ordered W0.5Mo0.5N in #31 was studied in PET-OMAD-S (machine-learned potential), where its bulk modulus equals 358 GPa.